Computed values

| Crystal | Symmetry | Functional | Remark | Energy of mixing from Cs2RuBr6 and Cs2RuCl6 in the Fm-3m structure [meV/atom] |
|---|---|---|---|---|
| RuCs2Br5Cl | I4mm, tetragonal | MACE-MPA-0 (machine-learned potential) | doubtful: the cell and its end members may not have kept one structure | 1.745 |
| Cs2RuBr2Cl4 | I4/mmm | DFT-LDA | doubtful: it includes the strain energy of another functional's geometry | 3.781 |